Computed values

trigonal K3MgCd2F9 [P-3m1] was studied in DFT (LDA) (remark: doubtful: it includes the strain energy of another functional's geometry), where its mixing enthalpy with respect to Pm-3m KMgF3 and Pm-3m KCdF3 equals -0.478 meV per atom.